First-principles data

| formula | space group | theory | remark | result |
|---|---|---|---|---|
| orthorhombic indium monosulfide (100)/sulvanite-type copper vanadium selenide (110) | - | r2SCAN+rVV10 with HSE06 band edges | - | band offset VBM(InS) − VBM(Cu<sub>3</sub>VSe<sub>4</sub>) -0.981 eV; band offset CBM(InS) − CBM(Cu<sub>3</sub>VSe<sub>4</sub>) -0.790 eV |
| B2 PrMg(110)/trigonal lanthanum oxyselenide (0001) Schottky contact, coincidence cell 4 | - | r2SCAN+rVV10 with HSE06 band edges | this method failed a lab check: a barrier's change between two metals on one substrate; 4f levels left out | Φ<sub>Bn</sub> 0.560 eV; Φ<sub>Bp</sub> 2.70 eV |
| matlockite-type lead fluorobromide (001)/cubic germanium(100) junction, coincidence cell 4 | - | r2SCAN+rVV10 | - | work of interfacial separation 0.347 J/m²; shortest distance across the interface 2.69 angstrom; dipole-induced potential shift at the interface 0.201 eV |
| Ba3Sn2S7 | P21/c | HSE06 | - | HSE06 conduction-band complexity factor 2; HSE06 electron effective mass along the lightest direction 0.79 m_0; largest principal electron effective mass (HSE06) 2.50 m_0; minimum vertical separation between the two lowest conduction bands near the CBM (HSE06) 0.00 eV; assured electron Fermi-surface complexity factor N<sub>v</sub>*K* at the HSE06 level 1; assured conduction-band density of states effective mass at the HSE06 level 0.53 m_0 |